Compound	Symmetry	System	Method	Remark	Isotropic hyperfine coupling constant of ¹⁰⁷Ag [MHz]	¹⁰⁷Ag dipolar hyperfine coupling T (A_∥ = a_iso + 2T) [MHz]
zincite (zinc(II) oxide)	-	In–Ag defect pair (In(Zn)–Ag(Zn)), charge +1, spin 1/2, about C1 symmetry, nucleus: Ag with 4 O at 2.06 to 2.38 Å, part of the defect and with the most spin	HSE06	transition-metal guests' couplings missed their lab check; the orbital term is left out, and may be large	53.9	26.2
monoclinic ZrO2	P21/c	Ag on Zr's site, charge 0, spin 1/2, about C1 symmetry, nucleus: Ag with 4 O at 1.94 to 2.01 Å, part of the defect, 3.02 Å from the atom with the most spin	HSE06	transition-metal guests' couplings missed their lab check; a lower, rearranged state exists	2.32	-0.44